Calculations on $\mathrm{Ru_{Al}}$ in tetragonal ordered In$_{0.5}$Al$_{0.5}$P (No. 115) with r2SCAN yield a Q$_{Bader}$(Ru), q = +1 of 0.25 e and a Q$_{Bader}$(Ru), q = 0 of 0.24 e.